amorphous In-Ga-Zn-O (In:Ga:Zn = 1:1:4), O atom (bonded to 1 In, 1 Ga and 2 Zn; 2.78 Å from the defect) at an O vacancy holding one H (charge -1; as H on metal; the missing O was bonded to 1 In and 2 Zn; nearest metals Zn at 1.6 Å, Zn at 1.8 Å, In at 1.8 Å, In at 2.8 Å and Zn at 2.8 Å)
functional: HSE06 on r2SCAN geometries
remark: such values missed their lab check; a learned potential made the glass; metals trap two of the electrons, and in HSE06 such forms are almost never as stable as charge +1
quadrupole coupling C_Q of ¹⁷O: 3.22 MHz

amorphous Hf2Si2O5N2, reaction Si-N + HCl → Si-Cl + H-N of one molecule with one Si-N bond, at one 1.7 Å bond picked for a low transition state, with the attacked Si bonded to 3 O and 1 N, and the leaving N to 2 Si and 2 Hf at angles of 88°, 121° and 142° to the bond
functional: rev-vdW-DF2 on r2SCAN+rVV10 geometries
remark: barely checked against measurements; a learned potential made the glass; probably about 0.2 eV too low, to judge by coupled cluster on molecules; the search is unsure in glasses with a metal; the highest of 2 saddles; the attacked bond doesn't fully break
transition-state energy (relative to the free gas and the empty glass): 0.90 eV

bare (111)-oriented iridium surface, surface Ir atom (bonded to 9 Ir, and to N of the adsorbate; 0.2 Å above the adsorbate-free surface's top heavy atom) beside reacted Co(CO)3(NO) (split into C2CoNO3 (on Ir) and CO (on Ir)), areal coverage of 0.98 per square nanometer
functional: RPBE ΔSCF on r2SCAN+rVV10 geometries
remark: its lab check passed, but had no case like this; other products may be lower
core-level Ir 4f7/2 binding energy (from the Fermi level, calibrated to one measured line): 60.85 eV
core-level Ir 4f7/2 binding-energy shift (relative to the substrate's own line): 0.05 eV

RhAl (Pm-3m), argon in an interstitial position (Ar_{i}), ground-state configuration, 2 Al and 4 Rh around Ar, gaseous Ar as reservoir
functional: r2SCAN+rVV10 on rescaled r2SCAN geometries
remark: not checked against measurements; the small cell strains the interstitial, raising its energy
solution energy (without zero-point energy): 13.34 eV
solution energy (with zero-point energy from r2SCAN): 13.39 eV

amorphous Ga2O3, O atom (bonded to 3 Ga; 1.97 Å from the defect) at an O vacancy (charge +2; the missing O was bonded to 4 Ga; nearest metals Ga at 2.1 Å, Ga at 2.1 Å, Ga at 2.3 Å, Ga at 2.4 Å and Ga at 3.1 Å)
functional: DFT-r2SCAN
remark: not checked against measurements; a learned potential made the glass; without the cell's charged background, about 0.2 eV higher per unit of positive charge; with the core hole its sign may differ
initial-state O 1s binding-energy shift (relative to its element's mean in the defect-free film): 0.96 eV
initial-state O 1s binding-energy shift (relative to the same atom without the defect): 0.80 eV

wurtzite ZnO (P63mc), Cu on Zn's site next to Ga on Zn's site, charge +1, spin 1/2, about C1 symmetry, nucleus: O with 4 Zn at 1.97 to 1.98 Å, 4.97 Å from the atom with the most spin
functional: r2SCAN on HSE06 geometries
remark: in a test radical the isotropic part was over 25% off the all-electron value
isotropic ¹⁷O hyperfine coupling a: -2.06 MHz
axial ¹⁷O hyperfine coupling b (A∥ = a + 2b): -1.15 MHz

c-BN, complex formed by silicon on the boron site and silicon on the boron site (Si_{B}–Si_{B}), charge +1, spin 1/2, about C2v symmetry, nucleus: N with 4 B at 1.53 to 1.57 Å, 3.92 Å from the atom with the most spin, mean of 2 alike
functional: r2SCAN on HSE06 geometries
remark: in a test radical the isotropic part was over 25% off the all-electron value
isotropic ¹⁴N hyperfine coupling a: 7.14 MHz
axial ¹⁴N hyperfine coupling b (A∥ = a + 2b): 0.31 MHz

monoclinic HfO2 (P21/c), Ti on Hf's site next to interstitial F, charge -2, spin 1/2, about C1 symmetry, nucleus: Hf with 7 O at 2.01 to 2.32 Å, 3.72 Å from the atom with the most spin
functional: DFT-HSE06
net spin on the atom (in its Voronoi cell): 0.004 electrons
net d spin on the atom (in its PAW sphere): 0.003 electrons

bare (111)-oriented aluminum surface, ordered monolayer of the phosphonic acid C12H27O3P (R-PO(OH)2 → RPO3* + H2, R = dodecyl)
functional: BEEF-vdW on rev-vdW-DF2 geometries
remark: this kind of calculation missed its lab check; at one density or more, the molecules pull a cation off the surface, and may etch it
packing density with the lowest energy per molecule (out of 3.63, 4.15 and 4.84): 4.84 molecules/nm²

hexagonal La2O3 (P-3m1), Mg on La's site
functional: DFT-r2SCAN
Bader charge of the Mg atom (defect charge +1): 1.75 e
Bader charge of the Mg atom (defect charge -1): 1.74 e

H-terminated Si(110) (one H per surface Si atom), etch step Cl2(g) → Cl (on a further Si) + Cl (on the site's own Si and its neighbour Si), with the surface's Si-Si and Si-Si parted (the first reaction of Cl2 near the Si-Si back bond of (*Si)(*SiH)2SiCl), simulation cell of 1.25 nm²
functional: rev-vdW-DF2//r2SCAN+rVV10
remark: not checked against measurements
adsorption energy before reaction (negative if bound): -0.23 eV
reaction energy (from the separated reactants to the product): -0.58 eV

β-Si3N4(0001) surface terminated with 6.0 NH2 and 6.0 NH per nm², band of the wag of NH2 bonded to Hf and Si (mixed with the skeletal bend at Si bonded to four N; the lower in wavenumber of 2 such; one mode per cell) at the reacting site after the step N-HfCl(NH2)2* + NH3 → N-Hf(NH2)3* + HCl (earlier: HfCl4 binds at N-H and loses Cl as HCl, then NH3 replaces the grafted group's Cl with NH2, releasing HCl (twice)), in-plane cell area of 1.5 nm²
functional: DFT-PBEsol
remark: not checked against measurements; the product may have lower forms; less sure, as it couples to atoms that were held
infrared intensity (per cell, field normal to the surface): 3.2 km/mol

the reaction SiH4* → SiH3* + H* on Si-terminated CoSi2(111) precovered with 2.7 Me-amd per nm², 1.49 nm² cell, Me-amd: N,N'-dimethylacetamidinate
functional: harmonic transition-state theory on r2SCAN+rVV10//rev-vdW-DF2
remark: the same calculation in rev-vdW-DF2 missed its lab check on clean surfaces' barriers; the layer has a lower arrangement that the search missed; counts from the reactant's rearranged layer
log10 of the reaction probability per collision from the gas (300 °C, if the layer doesn't block it): -3.1

amorphous In-Ga oxide (In:Ga = 1:2), O atom (bonded to 1 In and 2 Ga; 2.54 Å from the defect) at an O vacancy holding one H (charge +1; as H on metal; the missing O was bonded to 1 In and 2 Ga; nearest metals Ga at 1.8 Å, Ga at 1.9 Å, In at 2.1 Å, Ga at 3.0 Å and Ga at 3.3 Å)
functional: DFT-r2SCAN
remark: not checked against measurements; a learned potential made the glass; without the cell's charged background, about 0.2 eV higher per unit of positive charge; with the core hole its sign may differ
initial-state O 1s binding-energy shift (relative to its element's mean in the defect-free film): 0.02 eV
initial-state O 1s binding-energy shift (relative to the same atom without the defect): 0.50 eV

gaseous TeCl(NHtBu)⁺, doublet, cation of: (tert-butylamido)chlorotellurium
functional: ωB97X-D3(BJ)
remark: the ion is at best metastable
zero-point energy: 3.799 eV

MgO (Fm-3m), N on O's site next to N on O's site, charge -1, spin 1/2, about D2h symmetry, nucleus: O with 6 Mg at 2.07 to 2.11 Å, 3.02 Å from the atom with the most spin, mean of 4 alike
functional: r2SCAN on HSE06 geometries
remark: in a test radical the isotropic part was over 25% off the all-electron value
isotropic ¹⁷O hyperfine coupling a: 1.27 MHz
axial ¹⁷O hyperfine coupling b (A∥ = a + 2b): -0.07 MHz

4H-SiC (P63mc), vanadium on the silicon site, 4H polytype, charge 0, spin 1/2, on the quasi-cubic site of Si, about Cs symmetry, nucleus: V with 4 C at 1.95 to 1.99 Å, part of the defect and with the most spin
functional: r2SCAN on HSE06 geometries
net spin on the atom (in its Voronoi cell): 0.975 electrons

amorphous Ga-Zn oxide (Ga:Zn = 5:1), O atom (bonded to 3 Ga; 2.53 Å from the defect) at an O vacancy with one H 2.9 Å away (charge -1; as H on metal; the missing O was bonded to 3 Ga; the metals nearest to the vacant site are Ga at 1.5 Å, Ga at 1.6 Å, Ga at 2.1 Å, Ga at 3.1 Å and Ga at 3.5 Å)
functional: DFT-r2SCAN
remark: not checked against measurements; a learned potential made the glass; metals trap two of the electrons; without the cell's charged background, about 0.2 eV higher per unit of positive charge; with the core hole its sign may differ
initial-state O 1s binding-energy shift (relative to its element's mean in the defect-free film): 0.44 eV
initial-state O 1s binding-energy shift (relative to the same atom without the defect): 0.11 eV

amorphous In-Ga-Zn-O (In:Ga:Zn = 2:3:1), In atom (bonded to 4 O and 1 H; to 4 O without the defect; 2.40 Å from the defect) at an O vacancy holding one H (charge +1; as H on metal; the missing O was bonded to 3 In; nearest metals In at 2.0 Å, In at 2.1 Å, In at 2.4 Å, Ga at 3.1 Å and Zn at 3.3 Å)
functional: LAK on r2SCAN geometries
remark: such values missed their lab check, which had only other elements; a learned potential made the glass
quadrupole coupling C_Q of ¹¹⁵In: 408 MHz

α-cristobalite SiO2(101) terminated by 4.9 non-geminal single silanol groups per nm², reaction O-Ni(C5H5)* + NH3 → O-Ni(NH2)* + CpH (co-reactant's ligand exchange; following O-H* + NiCp2 → O-Ni(C5H5)* + CpH; the grafted Ni is bonded to one O of the surface), A = 1.63 nm² per surface cell
functional: transition-state theory on HSE06-D3(BJ)//r2SCAN+rVV10
remark: r2SCAN+rVV10 missed its lab check on barriers; the products lie above the transition state
log10 of the rate of crossing the barrier in s⁻¹ (from the gas at 1 Torr, per free site, 200 °C): -9.3
log10 of the rate of crossing the barrier in s⁻¹ (from the gas at 1 Torr, per free site, 300 °C): -7.3
log10 of the rate of crossing the barrier in s⁻¹ (from the gas at 1 Torr, per free site, 400 °C): -5.9
log10 of the rate constant of crossing the barrier in s⁻¹ (from the adsorbed state, 100 °C): -14.0
log10 of the rate constant of crossing the barrier in s⁻¹ (from the adsorbed state, 200 °C): -8.4
log10 of the rate constant of crossing the barrier in s⁻¹ (from the adsorbed state, 300 °C): -4.7

interstitial H near the interface of HfO2 on Si(001), 0.2 Å into the Si from interface 1, the upper (001) face of Si against HfO2, bonded to 1 O at charge +1, bonded to 2 Hf at charge -1
functional: DFT-HSE06
remark: one site in one model; one charge is only metastable; its depth differs with its charge; this method missed its lab check; includes rebonding
mass-weighted displacement ΔQ between the charge states (+1/-1): 12.4 amu^½ Å

*SiF2CH3 → *SiFCH3 + *F on t-WSi2(112) (tetragonal phase, Si-terminated)
functional: rev-vdW-DF2
remark: this method missed its lab check; the surface itself rearranges; the barrier may be far too high, as the top wasn't joined to the reactant; no saddle, as the path falls straight to the products
energy of the proposed path's top above the adsorbed reactant: 0.36 eV

aqueous-phase oxidation of In(OH)2(H2O)-PH2 (a model cluster for InP) with H2O2 at the In-P bond, 3 additional explicit water molecules, 1 M etchant, stepwise oxidation
functional: ωB97M-V/C-PCM//B3LYP-D4
remark: this method missed its lab check; includes the metal's uptake of water; the metal may hold too few waters
Gibbs energy of the fourth transition state relative to the separated reactants (2 H transfers, 25 °C): -307.4 kJ/mol
Gibbs energy of the fifth transition state relative to the separated reactants (In-P breaks, 25 °C): -309.7 kJ/mol

the aqueous cleavage of the Si-F bond of Si(OH)3-F by water, no further explicit waters, etchant at 1 mol/L, associative path
functional: PBE0-D3(BJ)/SMD//B3LYP-D4
remark: this method missed its lab check
Gibbs energy of the reactant complex relative to the separated reactants (25 °C): 2.6 kJ/mol
Gibbs energy of the intermediate relative to the separated reactants (adduct, 25 °C): 41.1 kJ/mol
Gibbs energy of the second transition state relative to the separated reactants (Si-F breaks and H transfer, 25 °C): 130.6 kJ/mol
Gibbs energy of the product complex relative to the separated reactants (25 °C): 35.8 kJ/mol

Ti substituting for W at the coincidence interface of tetragonal WSi2(110) with Ta-terminated WC-type TaN(0001), substituting on the most open W site, one solute atom per 0.71 nm², matched at 4:9 surface cells, rotated by 0.2°, TaN strained by 3.1% and 2.3%
functional: DFT-r2SCAN
remark: not checked against measurements; an idealized interface, with no sites tried inside the TaN
segregation energy from a substitutional site in bulk WSi2 (negative if bound): -0.19 eV

amorphous In-Ga-Zn-O (In:Ga:Zn = 3:2:1), In atom (bonded to 5 O at 2.05 to 2.26 Å), pristine, quenched model 8
functional: HSE06 on r2SCAN geometries
remark: such values missed their lab check, which had only other elements; a learned potential made the glass
quadrupole coupling C_Q of ¹¹⁵In: -146 MHz

RhSi (Pnma), randomly placed interstitial C atoms, c = 6.0/100 per lattice site
functional: LDA on PBEsol geometries
remark: the interstitials may not be on their most stable site; a cell changed shape, which a film might not allow
density of states at the Fermi level: 0.30 states/(eV atom)

bare (111)-oriented nickel surface, ordered monolayer of the phosphonic acid C6H7O3P (R-PO(OH)2 → RPO3* + H2, R = phenyl), grafting density 3.85 molecules/nm², 2 per simulation cell
functional: rev-vdW-DF2
remark: not checked against measurements; uncertain by about 0.2 μB
change in the ferromagnetic slab's spin moment on coating: 0.5 μB per molecule

decomposition of SiH2Cl2* to SiH2Cl* + Cl* over Ni/Si-terminated NiSi(111) in the presence of coadsorbed PF3 (2.6 nm⁻²), in-plane cell area 1.16 nm²
functional: optB88-vdW//rev-vdW-DF2
remark: not checked against measurements
reaction energy (each species adsorbed separately): -1.41 eV

Cl elimination from adsorbed IrCl(CO)3 to adsorbed Ir(CO)3 on Si-terminated IrSi(011) (lattice axes b < a < c) carrying 10.2 H/nm², in-plane cell area 1.57 nm²
functional: harmonic transition-state theory on RPBE//rev-vdW-DF2
remark: the layer rearranges into a higher form than its reference, and a lower one may exist; may be too fast, as any rise to the separated fragments isn't counted
log10 of the forward rate constant in s⁻¹ (200 °C): 2.8
log10 of the forward rate constant in s⁻¹ (300 °C): 4.2
log10 of the forward rate constant in s⁻¹ (400 °C): 5.2

Mo3Si (Pm-3n), Cr3Si-type structure, in tension along [111], other stresses relaxed
functional: DFT-r2SCAN
transverse strain (along [1-10], at 1% tensile strain): -0.3 %
transverse strain (along [1-10], at 2.5% tensile strain): -0.7 %
transverse strain (along [1-10], at 5% tensile strain): -1.4 %
transverse strain (along [1-10], at 7.5% tensile strain): -2.1 %
transverse strain (along [1-10], at 10% tensile strain): -2.7 %
transverse strain (along [1-10], at 12.5% tensile strain): -3.3 %

clean 2-layer Ge/Si(001)-2×1, neutral N atom on Si's site, A = 2.36 nm² per surface cell
functional: r2SCAN+rVV10
remark: includes a rearrangement of the surface; the dopant has lost some of that site's bonds
mean length of the N atom's bonds to the host (in the third atomic layer (between the dimer rows)): 1.87 Å